monoclinic La4RuSi (space group C2/c) by DFT-r2SCAN -> ruthenium site moment 0.03 μB
Y8As4P3S (space group R-3m) by DFT-r2SCAN -> mean atoms-in-molecules (AIM) charge on Y 1.84 e, mean atoms-in-molecules (AIM) charge on As -1.85 e, mean atoms-in-molecules (AIM) charge on P -1.92 e, mean atoms-in-molecules (AIM) charge on S -1.53 e